low-density a-InGaZnO4 (ρ = 4.75 g/cm³), In atom (neighbours O at 2.06, 2.12 and 2.12 Å; nearest metal Zn at 3.10 Å; 1.82 Å from the defect) with the most spin in its sphere at an O vacancy (charge +1; the missing O was bonded to 1 In, 1 Ga and 1 Zn; nearest metals In at 1.8 Å, Zn at 2.0 Å, Ga at 2.8 Å, In at 3.6 Å and Zn at 4.0 Å) / DFT-r2SCAN (remark: a learned potential made the glass; this form is never the stable one in HSE06) / net s spin on the atom (in its PAW sphere): 0.130 electrons / net p spin on the atom (in its PAW sphere): 0.105 electrons / net d spin on the atom (in its PAW sphere): 0.002 electrons